Computed values

1. substitutional Si at the Hf site in an amorphous HfO2 stack between Ti3AlC(001) electrodes, 3.2 Å from the electrode's outer plane at interface 1, in the amorphous HfO2, at a site bonded to 1 Al + 5 O, 7.2×10¹³ per cm²: LAK (remark: one site in one model; far spins add noise; not checked against measurements) formation energy at the electrode's Fermi level (against Si and hcp Hf) 3.83 eV
2. Ti vacancy in a stack of monoclinic ZrO2(010) between TiN(001) electrodes with 5.5 more O per nm², 4.3 Å inside the electrode from interface 1, at a site bonded to 6 N, 9.2×10¹³ per cm²: r2SCAN (remark: one site in one model; not checked against measurements) formation energy at the electrode's Fermi level (against hcp Ti) 3.36 eV